Q: What does r2SCAN+rVV10 give for an S atom (bonded to O and Si of the surface) of reacted atomic S (turned into HOS (with OH from the slab, on Si)) on α-cristobalite SiO2(101) with 4.9 single silanols per nm² (coverage 0.61 per nm²) (remark: other products may be lower)?
A: The interatomic distance of the S-O bond (adsorbate to substrate) is 1.69 angstrom, the interatomic distance of the S-Si bond (adsorbate to substrate) is 2.13 angstrom and the height relative to the topmost heavy atom of the surface before adsorption is 0.6 angstrom.